DFT results

| crystal | space group | case | theory | remark | result |
|---|---|---|---|---|---|
| monoclinic Ga$_{2}$O$_{3}$ | - | pair made of an O-site vacancy and substitutional Ca on the Ga site, on the O site with 3 Ga neighbours at a mean 1.91 Å and the Ga site with 6 O neighbours at a mean 2.00 Å, net spin 1 μB at charge +2 and 0 μB at charge +1, in a metastable form at charge +2 | HISS | - | configuration-coordinate difference ΔQ between the q = +2 and q = +1 equilibrium geometries 3.43 amu^½ Å; maximum atomic displacement between charge states +2 and +1 0.25 Å |
| alpha-quartz SiO2 | P3221 | C on O's site next to a vacancy of O, net spin 1 μB at charge +1 and 2 μB at charge 0 | HISS | the spin is unsure | configuration-coordinate difference ΔQ between the q = +1 and q = 0 equilibrium geometries 3.72 amu^½ Å; maximum atomic displacement between charge states +1 and 0 0.59 Å |
| substitutional N at the O site near the interface between SiO$_{2}$ and the polar faces of 4H-SiC | - | 0.9 Å into the amorphous SiO2 from interface 1, the Si face, (0001), of 4H-SiC against SiO2, at a site bonded to 2 Si | HSE | one site in one model; one charge is only metastable; its rebonding leaves an atom further out short of a bond; this method missed its lab check; includes rebonding | configuration-coordinate difference ΔQ between the +1 and 0 charge states 9.1 amu^½ Å |
| 4H-SiC | - | pair made of a C-site vacancy and substitutional vanadium on the Si site, on the hexagonal site of C and the hexagonal site of Si, net spin 1 μB at charge 0 and 0 μB at charge -1 | DD-r²SCAN | the spin is unsure | configuration-coordinate difference ΔQ between the q = 0 and q = -1 equilibrium geometries 1.63 amu^½ Å; maximum atomic displacement between charge states 0 and -1 0.13 Å |
| monoclinic HfO$_{2}$ | P2$_{1}$/c | pair made of an O-site vacancy and substitutional Al on the Hf site, on the O site with 4 Hf neighbours at a mean 2.20 Å, net spin 0 μB at charge -1 and 1 μB at charge -2 | HSE | the pair isn't bound at some charges | configuration-coordinate difference ΔQ between the q = -1 and q = -2 equilibrium geometries 2.35 amu^½ Å; maximum atomic displacement between charge states -1 and -2 0.17 Å |
| α-Al$_{2}$O$_{3}$ | R-3c | substitutional Re on the Al site, net spin 2 μB at charge 0 and 1 μB at charge -1 | HSE | - | configuration-coordinate difference ΔQ between the q = 0 and q = -1 equilibrium geometries 1.31 amu^½ Å; maximum atomic displacement between charge states 0 and -1 0.10 Å |
| cubic Sc2O3 | Ia-3 | Al on Sc's site, on the Sc site with 6 O neighbours at a mean 2.12 Å, net spin 0 μB at charge 0 and 1 μB at charge -1 | HISS | - | configuration-coordinate difference ΔQ between the q = 0 and q = -1 equilibrium geometries 2.11 amu^½ Å; maximum atomic displacement between charge states 0 and -1 0.15 Å |
| wurtzite ZnO | P63mc | N on O's site next to interstitial H, net spin 1 μB at charge +3 and 0 μB at charge +2 | HSE | one charge is never the lowest (negative U); the pair isn't bound at some charges | configuration-coordinate difference ΔQ between the q = +3 and q = +2 equilibrium geometries 3.11 amu^½ Å; maximum atomic displacement between charge states +3 and +2 0.20 Å |